Simulation summary

[DFT-r2SCAN] Cu2O (Pn-3m), Cl on O's site, net spin 1 μB at charge 0 and 0 μB at charge -1, in a metastable form at charge 0 (remark: it has rearranged away from the named sites; one charge is never the lowest (negative U); such values missed their lab check): full width at half maximum of the emission band at 0 K for electron capture at charge 0 = 0.12 eV, PL band width W(0 K) for hole capture by the -1 state = 0.12 eV
[r2SCAN molecular dynamics] fluorinated bixbyite In2O3(111) bearing 3.4 F per nm² in bridging sites, recoil ejection of InF from the surface, InF (bridging ligands included) given a 12.94 eV kick normal to and out of the surface, 3 In-O, 2 In-F and 2 F-In bonds to the surface, In lying 1.50 Å below the top atom, 1.78 nm² lateral cell, 0 K, one MD run, desorbing fragment = kicked atoms with retained ligands, minus any that broke loose: restoring (binding) force on the ejecting fragment at 139.3 fs = 1.56 eV/Å, restoring (binding) force on the ejecting fragment at 178.28 fs = 1.18 eV/Å, restoring (binding) force on the ejecting fragment at 226.28 fs = -1.37 eV/Å, restoring (binding) force on the ejecting fragment at 289.28 fs = -2.55 eV/Å
[DD-r2SCAN] Ge-I, point defect Pd_Ge, net magnetization 0 μB (q = 0), 1 μB (q = -1) (remark: the spin is unsure): total mass-weighted distortion ΔQ (0/-1) = 5.09 amu^½ Å, largest atomic displacement between the 0 and -1 charge states = 0.19 Å
[optB88-vdW//rev-vdW-DF2] Langmuir–Hinshelwood step Si2H6* + I* → SiH3SiH2* + HI* on I-precovered (5.2 I per nm²), Si-terminated NbSi2(10-12), 1.53 nm² surface supercell (remark: not checked against measurements; the surface itself rearranges; an adsorbed state may be short-lived; the layer rearranges into a higher form than its reference, and a lower one may exist): reaction energy relative to isolated adsorbed species, without coadsorbate interactions = 0.57 eV
[DFT-r2SCAN] alpha-quartz SiO2, Zr_Si-Cu_i associate, charge +1, atom: Cu with 4 O at 2.03 to 2.14 Å, part of the defect: QTAIM atomic charge of Cu in the ground state = 0.74 e
[ωB97M-V/C-PCM//B3LYP-D4] Si–Ge bond scission in aqueous Si(GeH3)2(OH)-GeH3, a molecular model of SiGe, by H2O with the aid of NH3, 3 additional explicit water molecules, 1 M etchant, associative pathway, not the lowest path found (remark: this method missed its lab check; ωB97M-V's barriers for Ge and SiGe are far above those from measured etch rates): activation free energy at 25 °C (largest rise from the reactants or any earlier minimum) = 59.7 kJ mol⁻¹
[r2SCAN with semicore states] amorphous indium-gallium oxide (1:1 In:Ga), In atom (bonded to 6 O at 2.07 to 2.48 Å), pristine, quenched model 5 (remark: such values missed their lab check, which had only other elements; a learned potential made the glass): ¹¹⁵In quadrupolar coupling constant C_Q = 166 MHz
[r2SCAN with semicore states] amorphous indium-gallium oxide (1:5 In:Ga), O atom (bonded to 3 Ga at 1.83 to 2.02 Å), pristine, quenched model 4 (remark: such values missed their lab check; a learned potential made the glass): ¹⁷O quadrupolar coupling constant C_Q = 5.75 MHz
[rev-vdW-DF2] the reaction MoO2(acac)2* → MoO2(CH3C(O)CHC(CH2)O)(acac)* + H* on Mo(321) precovered with 1.2 acac per nm², 1.67 nm² cell, acac: acetylacetonate: length of the breaking C-H bond in the transition state = 1.48 Å, magnitude of the imaginary vibrational wavenumber at the saddle point, slab kept rigid = 983 cm-1, net atomic Bader charges summed over the adsorbate in the transition state = -2.85 e, ZPE difference between transition state and initial state = -0.13 eV
[RPBE//rev-vdW-DF2] the reaction Rh(C2H4)2(acac)* → Rh(CH3C(O)CHC(CH2)O)(C2H4)2* + H* on Rh(111) precovered with 10.2 O per nm², 1.57 nm² cell, acac: acetylacetonate (remark: any barrier to entering the layer is left out): transition-state energy relative to the gas-phase reactant = 2.04 eV
[HISS] V_N near the interfaces of SiO2 on polar-terminated GaN, 5.9 Å into the GaN from interface 2, the N face, (000-1), of GaN against SiO2, at a site bonded to 4 Ga, Fermi level at the VBM of GaN, against N2 molecules (remark: one site in one model; not converged with the cell's size; not checked against measurements): defect formation energy E_f for q = +3 = -0.61 eV
[RPBE//rev-vdW-DF2] reaction TiCp2* + H* → Ti(Cp)* + CpH* on Si/Ti-terminated Ti5Si3(0001) (remark: the program warned about an electronic state; the saddle is only one stage's, and another may be higher; a much lower path may exist; DFT didn't follow the whole path): activation energy relative to the separately adsorbed reactants = 1.88 eV